- C substituting for Si close to the interface between SiO2 and 4H-SiC(11-20), site with 1 C and 3 O neighbors in amorphous SiO2, 0.6 Å away from interface 2: HSE06 hybrid DFT (remark: one site in one model; a metastable level; this method missed its lab check) thermodynamic transition level ε(+1/0) relative to the valence band maximum of amorphous SiO2 2.36 eV, (+1/0) charge transition level below the CBM of amorphous SiO2 5.11 eV